We ran r2SCAN + transition-state theory on interstitial oxygen in low-density amorphous InGaZnO<sub>4</sub> (5.53 g/cm³) (mean over sites) (remark: a learned potential made the glass; not checked against measurements; it may sooner change its charge at most sites; a lower hop is often missed) and found that its log₁₀(k/s⁻¹) for lowest-barrier transfer of the O–O bond to a new O pair, q = 0, 100 °C is -2.0, its log₁₀(k/s⁻¹) for lowest-barrier transfer of the O–O bond to a new O pair, q = 0, 250 °C is 2.3 and its log₁₀(k/s⁻¹) for lowest-barrier transfer of the O–O bond to a new O pair, q = 0, 400 °C is 4.7.
When SiH<sub>3</sub>SiH<sub>2</sub>SiH<sub>2</sub> on Si-terminated tetragonal WSi<sub>2</sub>(112) with 14.5 preadsorbed F atoms per nm² (1.24 nm² cell) is calculated with RPBE//rev-vdW-DF2 (remark: the same calculation in rev-vdW-DF2 missed its lab check on clean surfaces; the surface itself rearranges; the layer rearranges into a higher form than its reference, and a lower one may exist; the layer has a lower arrangement that the search missed; may include a further rebuilding of the surface), the E<sub>form</sub> using SiH<sub>4</sub> gas and H<sub>2</sub> gas as references is 1.07 eV and the adsorption energy difference from the bare surface (positive if weaker) is 1.30 eV.
When B on Ge's site next to a vacancy of Ge in diamond-cubic Ge (Fd-3m) (net spin 0 μB at charge -1 and 1 μB at charge -2) is calculated with HSE06 + one-dimensional multiphonon theory (remark: the spin is unsure; the pair isn't bound at some charges; depends on the cell's size; from an extrapolated curve; other routes probably dominate; such values missed their lab check badly, and real capture can be far faster), the direct multiphonon electron capture cross-section at 300 K, charge state -1 is 1.3e-18 cm², the direct multiphonon electron capture cross-section at 150 K, charge state -1 is 5.1e-21 cm², the direct multiphonon electron capture cross-section at 450 K, charge state -1 is 1.2e-17 cm², the direct multiphonon rate coefficient for electron capture at T = 300 K into the defect with initial charge q = -1 is 3.2e-11 cm³/s and the E<sub>σ</sub> for electron capture near 300 K, initial charge state q = -1 is 0.17 eV.
When the reaction AlCl3 → AlCl2* + Cl* (dissociative adsorption) on bare anatase TiO2(101) (1.16 nm² cell) is calculated with transition-state theory on RPBE//r2SCAN+rVV10 (remark: r2SCAN+rVV10 missed its lab check on barriers), the log10 k for the surface reaction of the adsorbed reactant (k in s⁻¹, 100 °C) is 0.6, the log10 k for the surface reaction of the adsorbed reactant (k in s⁻¹, 200 °C) is 3.1, the log10 k for the surface reaction of the adsorbed reactant (k in s⁻¹, 300 °C) is 4.8 and the log10 k for the surface reaction of the adsorbed reactant (k in s⁻¹, 400 °C) is 5.9.